Simulation summary

perovskite NaWO3 / r²SCAN / formation energy: -2.28 eV per atom
rhombohedral Sc2GaAlO6 [R3] / GGA-PBE (remark: doubtful: it includes the strain energy of another functional's geometry) / formation energy: -2.99 eV per atom
monoclinic MoTaAs3 [C2/m] / GGA-PBE / formation energy: -0.32 eV per atom
monoclinic Al3P2As [Cc] / optB86b-vdW (remark: doubtful: it includes the strain energy of another functional's geometry) / formation energy: -0.60 eV per atom
tetragonal TiTaAl2 [P4/mmm] / PET-OMAD-S (machine-learned potential) / formation energy: -0.33 eV per atom
monoclinic Ga3AlO6 [Cm] / GGA-PBE / formation energy: -2.13 eV per atom
orthorhombic ZnVFeO4 [Cmcm] / PBE+U / formation energy: -1.94 eV per atom
monoclinic ZnTiWO6 [Cm] / DFT-LDA / formation energy: -2.58 eV per atom